Simulation summary

r²SCAN run on rutile (TiO2), Ti vacancy (V_Ti), charge -4 (remark: such values missed their lab check, which had only other elements) finished: average change in titanium 2p binding energy from its perfect-crystal value for 2 atoms 2.8 Å from the defect center (initial-state approximation) = -0.59 eV, average change in titanium 2p binding energy from its perfect-crystal value for 8 atoms 3.5 Å from the defect center (initial-state approximation) = -0.31 eV
optB88-vdW//rev-vdW-DF2 run on surface reaction Al(CH3CH(CH2)CH3)3F(ads) + TaF4(ads) → Al(CH3CH(CH2)CH3)2F(ads) + Ta(CH3CH(CH2)CH3)F4(ads) on Al3Ta(110) with Al termination (remark: the same calculation in rev-vdW-DF2 missed its lab check; the barrier may be too low, as DFT didn't follow the whole path) finished: activation energy relative to the separately adsorbed reactants = 1.30 eV
rev-vdW-DF2//r2SCAN+rVV10 run on pristine Ru(0001), inhibitor layer of phenylphosphonic acid (bound by PhPO3H2 → PC6H6O3* + ½ H2), 1.57 nm² cell (remark: r2SCAN+rVV10 missed its lab check on layers' densities and losses) finished: saturation packing density, limited by available sites or by a loss of over 2.0 eV in energy gain relative to the first molecule = 1.9 molecules per nm²
rev-vdW-DF2 run on H2 on Mo(110) with 7.1 preadsorbed CO per nm², 1.12 nm² cell (remark: this method missed its lab check on clean surfaces; it may split as it lands) finished: change in adsorption energy relative to the clean surface (positive = weaker binding) = 0.17 eV
PBEsol on r2SCAN+rVV10 geometries run on a free-standing (112) film of 8 cation layers cut from tetragonal (P42/nmc) Hf0.5Zr0.5O2, indexed on a 3.6 × 3.6 × 5.2 Å cell, Hf and Zr in alternate planes, with 3 HCl taken up on each face per 37 Å² cell (remark: not checked against measurements; it may have no barrier to the lower form; rough, as the bare film leaves this phase; only metastable) finished: total-energy change on adsorption per HCl added to the pristine slab (negative if stabilizing) = -1.305 eV
r2SCAN ΔSCF on r2SCAN+rVV10 geometries run on hydroxylated α-Al2O3(0001), with 15.3 bridging OH per nm², C atom (bonded to 3 H and O; one of 4 alike) of intact adsorbed Sn(OMe)4, coverage 0.73 per nm² (remark: its lab check passed, but had no case like this) finished: C 1s core-level binding energy (CLBE, from the surface's pre-adsorption vacuum level, aligned to one measured peak) = 290.56 eV
r2SCAN+rVV10//rev-vdW-DF2 run on dissociation of adsorbed MoOBr2 into adsorbed MoBr2 and O on Mo/N-terminated β-Mo2N(001) (remark: this method puts whole depositions too far uphill) finished: surface reaction energy ΔE, each adsorbate in its own cell = 0.21 eV
r²SCAN run on Si (Fd-3m), glide on (111) with slip vector 1/2[1-10], in the shuffle set, under 3% tensile strain along the plane's normal, counting the work against that constant stress (remark: not checked against measurements) finished: γus (normal and lateral relaxation) = 1785 mJ/m², normalised shear displacement at the peak of the γ-line, relaxed laterally and along the normal = 0.5
r2SCAN+rVV10 with PBEsol's Born charges and ε∞ run on rutile TiO2 supercell (8 formula units) containing 1 oxygen vacancy and 2 Al substituting for Ti, lowest arrangement found, (110) film strained 50% of the way to the lattice of MoO2, space group Cm, the ideal rutile cell's axes a ≤ b, single domain at 0 K and fixed strain (remark: this method missed its lab check; the cell is polar, so this may be a frozen ferroelectric's response; r2SCAN+rVV10 missed a lab check of how strain shifts anatase's soft mode; undoped rutile TiO2 comes out much too soft) finished: polarisation response to a 1 MV/cm field normal to the film, in the more polarisable sense = 4.34 μC/cm2, out-of-plane energy storage density at 1 MV/cm (softer polarity) = 2.40 J/cm³
LAK ΔSCF on r2SCAN geometries run on amorphous InGaZnO4 (a-InGaZnO4), In atom (with a share of the trapped electrons; neighbours O at 2.14, 2.16, 2.28 and 2.58 Å; nearest metal Zn at 2.55 Å; 3.28 Å from the defect) at interstitial H (charge -1; as a hydroxyl; nearest metals Zn at 2.5 Å, Ga at 2.6 Å, Ga at 2.6 Å, Zn at 2.7 Å and In at 3.0 Å) (remark: not checked against measurements; a learned potential made the glass; it may ionize in a larger cell; metals trap two of the electrons, and in HSE06 such forms are almost never as stable as charge +1; includes a lasting rearrangement of the glass; without the cell's charged background, about 0.2 eV higher per unit of positive charge) finished: In 3d XPS binding energy shift vs. the mean over In atoms in the defect-free film = -0.56 eV
r2SCAN+rVV10 on rescaled rev-vdW-DF2 geometries run on diffusion of subsurface F toward the Si-terminated TaSi2(10-12) surface, 1.0 F atoms/nm², from its most stable site 2.15 to 4.3 Å deep to that up to 2.15 Å deep (remark: not checked against measurements; a host atom moved far off its site; the saddle leads to a state with a displaced host atom) finished: energy barrier for the entire pathway, neglecting zero-point vibrational energy = 0.76 eV
transition-state theory on r2SCAN+rVV10 run on OH-terminated amorphous SiO2 (4.1 OH nm⁻²), reaction [CHO2]* + Mo(CO)6 → [CHO2]Mo(CO)5* + CO at a full inhibitor layer of HCOOH (bound by HCOOH + OH* → CHO2* + H2O; 4.1 per nm²), less one molecule per cell,, 1.45 nm² cell, gas at 10 Pa (remark: not checked against measurements; from a constrained structure, not a true saddle; one patch of a glass that a learned potential made; the slab has a lower form; with estimated vibrations) finished: Arrhenius activation energy referenced to the adsorbed state at 250 °C = 1.53 eV, log10 of the prefactor of the reaction from the adsorbed state in s⁻¹ at 250 °C = 13.0, common logarithm of the forward reaction rate coefficient (per second, from the adsorbed state) at 250 °C = -1.8, lg(k_rev/s⁻¹), T = 250 °C = 7.1, log10 of the probability of reaction per gas-surface collision at 250 °C = -10.8
r2SCAN-D4//ωB97X-D3(BJ) run on the gas-phase dissociative ionization e⁻ + CH3Cl → CH3⁺ + Cl + 2 e⁻ finished: thermochemical reaction threshold ΔE(0 K) = 13.54 eV
DLPNO-CCSD(T)/CBS//B3LYP-D4 plus ωB97M-V/SMD solvation run on cleavage of the Si–H bond in the silicon cluster model Si(SiH3)3–H by NH3 in aqueous solution, 3 further explicit waters, etchant at 1 mol/L, direct path with no adduct (remark: this method missed its lab check; the change with temperature is unreliable) finished: log10 of the pseudo-first-order Eyring rate constant per bond in s⁻¹ at 80 °C and 1 mol/L etchant = -14.6
PBE0-D3(BJ) run on gaseous YCl3(OMe2) finished: central-atom-to-ligand Y-Cl distance = 2.461 Å, central-atom-to-ligand Y-O distance = 2.291 Å, IAO partial charge of the central Y atom = 1.22 e, Bader charge of the central Y atom = 2.16 e
B3LYP-D4/C-PCM with no outer waters run on V(NH3)(H2O)5³⁺ (aq), octahedral, triplet finished: bond length d(V–N_ammonia) = 2.099 Å, shortest V–O(aqua) bond length = 2.008 Å, largest V–Ow bond distance = 2.065 Å
RPBE at r2SCAN's lattice run on bixbyite In2O3 (Ia-3), H-O pair (H_i–O_i), charge -1, C3 symmetry, local vibrational mode: the 3rd highest of 5, 2-fold degenerate (remark: its lab check passed, but had no case like this) finished: ω_harm = 709 1/cm
B2GP-PLYP-D3(BJ)//ωB97X-D3(BJ) run on the gas-phase dissociation SnF2 → SnF + F (remark: not checked against measurements) finished: D_0 = 5.21 eV
rev-vdW-DF2 run on cyclo[CH(SiH3)CHCHCHCH] adsorbed on Si-terminated NiSi2(111) (remark: this method missed its lab check) finished: adsorption energy, with more negative values meaning stronger binding = -1.33 eV, ΔEf (vs. SiH4(g), CH4(g), H2(g)) = 4.67 eV
r²SCAN run on substitutional nitrogen impurity (N_O) in an amorphous oxide of In and Ga in the atomic ratio 1:2, at an O site originally bonded to Ga at 1.86 Å, Ga at 1.87 Å, Ga at 2.06 Å (remark: a learned potential made the glass; not checked against measurements, and a related check on crystals missed; one site in one model) finished: reaction energy Er for occupying the vacant O site from ½N2 (charge state going from 0 to -1, electron chemical potential at the CBM, negative if downhill) = -0.14 eV, reaction energy Er for occupying the vacant O site from ½N2 (charge state going from +2 to -1, electron chemical potential at the CBM, negative if downhill) = 0.53 eV
LC-ωPBE-D3(BJ)/SMD//B3LYP-D4 run on the aqueous reaction Si(OH)3(NH2) + H2SO4 → NH3 + Si(OH)3(OS(O)2(OH)), undissociated molecules at 1 mol/L in pure water, no explicit solvent (remark: checked against only a few measurements) finished: ΔG at 25 °C = -28.2 kJ mol⁻¹
r²SCAN run on non-crystalline In–Ga–Zn oxide with [In]:[Ga]:[Zn] = 2:1:1, O atom (bonded to 2 In and 1 Ga; 3.91 Å from the defect) at an O vacancy (charge 0; the missing O was bonded to 3 In; nearest metals In at 1.7 Å, In at 1.9 Å, In at 2.3 Å, In at 3.1 Å and Ga at 3.3 Å) (remark: not checked against measurements; a learned potential made the glass; with the core hole its sign may differ) finished: initial-state O 1s core-level binding energy shift relative to the O average in the defect-free film = -0.45 eV, initial-state O 1s core-level binding energy shift relative to the same atom in the defect-free structure = 0.07 eV
r²SCAN run on Mo3Si (Pm-3n), W on Mo's site finished: Ω_rel (supercell size: 216 sites) = 0.4 Å^3, distance from the point-defect atom to the closest molybdenum atom = 2.46 Å, net atomic charge of the W defect atom from Bader analysis = 0.09 e
HSE06 on r2SCAN geometries run on non-crystalline In–Ga–Zn oxide with [In]:[Ga]:[Zn] = 1:1:2, Zn atom (neighbours O at 1.88, 1.91 and 2.00 Å; H at 1.80 Å; nearest metal In at 3.05 Å; 1.8 Å from the defect) at an O vacancy holding two H (charge +2; as one H on metal and a hydroxyl; the missing O was bonded to 1 In, 1 Ga and 2 Zn; nearest metals In at 2.0 Å, Zn at 2.2 Å, Zn at 2.4 Å, Ga at 2.6 Å and Zn at 3.5 Å) (remark: such values missed their lab check; a learned potential made the glass; includes a lasting rearrangement of the glass) finished: nuclear quadrupole coupling constant C_Q of ⁶⁷Zn = -29.1 MHz, quadrupolar asymmetry = 0.28
r²SCAN run on GaAs, Cu-O pair (Cu_Ga–O_As), in its lowest form at each charge finished: lowest principal elastic dipole moment at charge 0 (positive sign: defect expands the lattice) = -15.8 eV, intermediate principal elastic dipole component, charge 0 (sign convention: positive = expansive) = -9.7 eV, largest principal value of the elastic dipole tensor in charge state 0 (positive for lattice expansion) = -1.8 eV
transition-state theory with Eckart tunneling on ωB97M-V//ωB97X-D3(BJ) run on gas-phase reaction Si(CH3)3(OCH3) + SiH(OSiH3)3 → SiH(CH3)3 + Si(OCH3)(OSiH3)3, second reactant: a molecular model of a hydride; surface modeled: silica (remark: not checked against measurements) finished: log10 k_HPL at 100 °C (k in cm³/molecule/s) = -31.9, log10 k_HPL at 200 °C (k in cm³/molecule/s) = -28.7, log10 k_HPL at 300 °C (k in cm³/molecule/s) = -26.6, log10 k_HPL at 400 °C (k in cm³/molecule/s) = -25.1
harmonic transition-state theory on RPBE//rev-vdW-DF2 run on reaction Rh(cod)(Cp)* + O* → Rh(cyclo[CH2CH2CHCHCH2CHCHCH])(Cp)* + OH* on Rh(111), cod: 1,5-cyclooctadiene (remark: DFT didn't follow the whole path) finished: log₁₀(k1/s⁻¹), forward step, per site with θ = 1 for each adsorbed reactant, T = 200 °C = -3.7, log₁₀(k1/s⁻¹), forward step, per site with θ = 1 for each adsorbed reactant, T = 300 °C = -0.9, log₁₀(k1/s⁻¹), forward step, per site with θ = 1 for each adsorbed reactant, T = 400 °C = 1.2
r²SCAN run on wurtzite AlN with Ca on 16.7% of the cation sites and Zr on 16.7% of the cation sites, stress-free, one quasi-random Al32Ca8Zr8N48 cell, lowest unconstrained path found for polarization reversal in 48 formula units (remark: not checked against measurements) finished: ferroelectric switching barrier = 27.7 meV per formula unit
LAK + Landauer transport run on θ-CuAl2 (101)[010] STGB containing Ni substituted for Cu, 4.34 solute atoms per nm² (remark: the same calculation in r2SCAN missed its lab check on pure metals' clean boundaries; a lower structure of the clean boundary exists; may not be converged) finished: increase in resistance-area product over the clean boundary = 0.098 fΩ m², resistance-area product = 0.775 fΩ m², electron reflection coefficient R (mean) = 42.6 %, areal Landauer conductance = 0.5495 ×10¹⁵ S/m²
PBEsol on rescaled r2SCAN geometries run on Cu (Fm-3m), pair of carbon and hydrogen interstitials, 108-site supercell, 4.38 Å apart, sharing no host neighbours, C beside 6 Cu, H beside 6 Cu (remark: not checked against measurements) finished: E_bind (> 0 attractive, < 0 repulsive) = 0.007 eV
harmonic transition-state theory on rev-vdW-DF2 run on surface reaction HCl* + O* → OH* + Cl* on the Al/Sc-terminated Al3Sc(111) surface (remark: this method missed its lab check on barriers) finished: log₁₀(k1/s⁻¹), forward step, per site with θ = 1 for each adsorbed reactant, T = 200 °C = 10.2, log₁₀(k1/s⁻¹), forward step, per site with θ = 1 for each adsorbed reactant, T = 300 °C = 10.3, log₁₀(k1/s⁻¹), forward step, per site with θ = 1 for each adsorbed reactant, T = 400 °C = 10.4, lg(k_rev/s⁻¹) at 300 °C, site-normalised, unit coverages = 6.3
transition-state theory on r2SCAN+rVV10 run on pristine W(110), reaction Hf(MeCp)2Me(OMe) → Hf(MeCp)2(OMe)* + Me* (Hf(MeCp)2Me(OMe) = methoxo(methyl)bis(methylcyclopentadienyl)hafnium) at a full inhibitor layer of acetylacetone (enol) (bound by Hacac → C5H7O2* + ½ H2; 2.7 per nm²), 1.48 nm² cell, gas at 10 Pa (remark: not checked against measurements; a higher saddle may lie on the way; from a constrained structure, not a true saddle; the inhibitors move aside, over an unknown barrier; the product can fall back, so it assumes a further step that takes 1 s; with estimated vibrations) finished: log10 of the net rate per site in s⁻¹ at 150 °C, for this reaction in the absence of competing ones = -28.9, log10 of the net rate per site in s⁻¹ at 250 °C, for this reaction in the absence of competing ones = -25.6, log10 of the net rate per site in s⁻¹ at 350 °C, for this reaction in the absence of competing ones = -24.2